r²SCAN predicts that crystalline PtRu/a-Al2O3 (remark: a learned potential made the glass; this method failed its lab check) has an effective metal work function of 5.310 eV.